First-principles data

(0001)-oriented LaF₃ surface, reaction La* + 3 F* + H2O(g) → La vacancy + LaF2(OH)(g) + HF(g) at a top La atom (originally bonded to 9 F), 1.33 nm² slab cell by RPBE//r2SCAN+rVV10 (remark: r2SCAN+rVV10 missed its lab check on which materials etch) -> overall reaction energy per removed atom 3.77 eV
amorphous AlOF, reaction Al* + 3 F* + Zn(C2H5)2(g) → Al vacancy + AlF2(C2H5)(g) + ZnF(C2H5)(g) at a top Al atom (originally bonded to 4 F and 2 O), in a rebuilt form of the surface, 1.39 nm² cell by HSE06-D3(BJ)//r2SCAN+rVV10 (remark: r2SCAN+rVV10 missed its lab check on which materials etch; one site of one small amorphous model) -> overall reaction energy per removed atom 5.79 eV
YF₃ bulk (Pnma), etch reaction YF3(s) + 2 H2(g) → YH2F(g) + 2 HF(g) by rev-vdW-DF2//r2SCAN+rVV10 (remark: only r2SCAN+rVV10 has a lab check's verdict) -> overall reaction energy per removed atom 8.95 eV
ScF₃ bulk (Pm-3m), etch reaction ScF3(s) + NH3(g) → ScF3(NH3)(g) by HSE06-D3(BJ)//r2SCAN+rVV10 (remark: only r2SCAN+rVV10 has a lab check's verdict) -> overall reaction energy per removed atom 2.22 eV